Calculated properties

Calculations on SiH8 in I-4m2 (at 0.5 GPa) with vdW-DF-C09 yield a computed band gap of 6.62 eV.
Calculations on In5AlP4Sb2 in Cm (+1% uniaxial strain along [010], other dimensions held) with hybrid DFT (HSE06) yield a computed band gap of 0.46 eV.
Calculations on K2GeI6 in I4/m with PBEsol+D3 yield a computed band gap of 0.33 eV.
With hybrid DFT (HSE06), we obtain for Sc4PbTe3 in Pm-3m a computed band gap of 0.00 eV.
Calculations on Ga2Al4AsBi5 in P3m1 with M08-SO yield a computed band gap of 1.40 eV.
Calculations on Ag5S2Cl in C2/m with QSGW yield a computed band gap of 2.40 eV.
Calculations on C26H8Br2F14N2O4 in P-1 (at 2 GPa) with HSE06+D3 yield a computed band gap of 2.48 eV.
With EV93, we obtain for Cr2AgCu in P4/mmm a computed band gap of 0.00 eV.
Calculations on TiMoTaC3 in P3m1 (-3% uniaxial strain along [0001], other dimensions held) with HSEsol yield a computed band gap of 0.00 eV.
With DFT (r2SCAN), we obtain for Ni3CoInBi in P-6m2 a computed band gap of 0.00 eV.
With hybrid DFT (HSE06), we obtain for SrB2O4 in Cccm a computed band gap of 6.85 eV.
With TASK, we obtain for Na2AgF3 in P-3m1 a computed band gap of 3.31 eV.
Calculations on ZnAl2HfN4 in I-42m with DD-r2SCANH yield a computed band gap of 4.21 eV.
With hybrid DFT (HSE06), we obtain for YIn3N4 in Pm-3m a computed band gap of 0.49 eV.
With MGGAC, we obtain for CsAuHgSe2 in Cmme a computed band gap of 2.07 eV.
With SOGGA, we obtain for MnTiF6 in Fm-3m a computed band gap of 1.11 eV.
With HSEsol, we obtain for Ag2SiTe3 in Imm2 (-1.5% uniaxial strain along [100]) a computed band gap of 0.00 eV.
Calculations on ordered Zn0.8Hg0.2Se0.2Te0.8 in I4mm with hybrid DFT (HSE06) yield a computed band gap of 0.00 eV.
Calculations on K2MoOCl5 in I4mm (-3% uniaxial strain along [100]) with PBEsol+DMFT yield a computed band gap of 1.03 eV.
With DFT (r2SCAN), we obtain for Li3PO4 in Pnma a computed band gap of 6.70 eV. Experimentally, Li3PO4 (Pnma) has a band gap of 8.0 eV (γ, single crystal).
Calculations on V3InN in Cmcm with r2SCAN+rVV10 yield a computed band gap of 0.00 eV.
Calculations on HfTiSi in P4/nmm with hybrid DFT (HSE06) yield a computed band gap of 0.00 eV.
With DFT (r2SCAN), we obtain for RaAg2SiS4 in I222 (+2.4% shear strain between [010] and [001]) a computed band gap of 1.44 eV.
With DFT (r2SCAN), we obtain for Ca4PtAg in C2/c (+2.4% biaxial strain in the (001) plane) a computed band gap of 0.00 eV.
With hybrid DFT (HSE06), we obtain for Ni2CuGa in P4/mmm a computed band gap of 0.00 eV.
With TASK, we obtain for GaBSi4P2 in I-4 a computed band gap of 0.69 eV.
With hybrid DFT (HSE06), we obtain for Sn2TaSe4Te2 in P3m1 a computed band gap of 0.00 eV.
Calculations on AgBiTe2 in R3m with DFT (PBEsol) yield a computed band gap of 0.33 eV. In experiments on AgBiTe2 (rocksalt (B1), Fm-3m), the band gap is 0.3 eV.
Calculations on C38H22 in P21/c (at 2 GPa) with HSE06+D3 yield a computed band gap of 1.84 eV.
With WC, we obtain for Ag2ZnAsSeS3 in Cm (Cm order with 67% unlike pairs) (remark: doubtful: the cells may differ in a second way, such as a distortion that only some of them made, so their differences needn't come from the stated change) a computed band gap of 0.00 eV.
With N12, we obtain for CoNi3Pd2 in P3m1 (on the lattice of CoNi3Cu2) a computed band gap of 0.00 eV.
With r2SCAN+D3(BJ)-ATM, we obtain for C6H8N2O2 in P21/c (at 1 GPa) a computed band gap of 2.32 eV.